* ordered Zr<sub>2</sub>Se<sub>0.25</sub>S<sub>0.75</sub> in Imm2, #44: PBEsol formation energy -1.10 eV atom⁻¹
* TiNb<sub>3</sub>C<sub>2</sub>N<sub>2</sub> in R3m, #160, V<sub>N</sub> (q = 0) (next to 3 Nb and 3 Ti), 32 atoms per supercell: r²SCAN D(E) averaged from about 0.4 eV below to about 0.4 eV above E<sub>F</sub> 0.330 states/eV per atom
* Al<sub>3</sub>TeSe<sub>3</sub> in Pm, #6: r2SCAN+D3(BJ) D(E) averaged from about 0.4 eV below to about 0.4 eV above E<sub>F</sub> 0.179 states/eV per atom
* Sc<sub>3</sub>Mo<sub>4</sub> in I4/mmm, #139: MACE-MPA-0 (machine-learned potential) isotropic shear modulus μ (Hill approximation) 54.45 GPa, Hill-averaged Young's modulus 140.6 GPa, C<sub>11</sub> 263.0 GPa, C<sub>12</sub> 40.16 GPa, C<sub>13</sub> 68.07 GPa, C<sub>33</sub> 151.9 GPa
* CaV<sub>2</sub>O<sub>5</sub> in Cmcm, #63: HSE06 formation energy -2.83 eV atom⁻¹
* MgCd<sub>2</sub>ZnO<sub>4</sub> (0 1 0) surface in C2/m, #12, 6.3 Å thick film: r2SCAN+rVV10 (remark: doubtful: it includes the strain energy of another functional's geometry) surface energy per unit area 1.77 J/m^2
* ordered Hg<sub>0.5</sub>Zn<sub>0.5</sub>Se, (100) slab, thickness ≈ 11 Å, indexed as {10-10} in the underlying hexagonal cell, S substituted for the outermost Se: r²SCAN ionisation energy 5.89 eV
* W2CoNi2Si4 in Imm2: r²SCAN B<sub>0</sub> 200 GPa
* LuFe<sub>4</sub>B in P6/mmm, #191, O<sub>B</sub>, sublattice concentration 1/6: HSE06 net magnetic moment of the simulation cell (spin only) 56.3 μ_B, largest single-site spin moment (m<sub>max</sub>) 2.935 μ_B
* CoNi2, (0001) film, about 12 Å thick ({111} on the underlying cubic axes): LDA calculated band gap 0.00 eV
* CrPd<sub>3</sub>Au<sub>2</sub> in P2/m, #10: r²SCAN D(E) averaged from about 0.4 eV below to about 0.4 eV above E<sub>F</sub> 0.815 states/eV per atom, largest single-site spin moment (m<sub>max</sub>) 3.664 μ_B
* TiVAs (1 0 1) surface in P4/nmm, #129, 9.5 Å thick film: r²SCAN vacuum work function 2.94 eV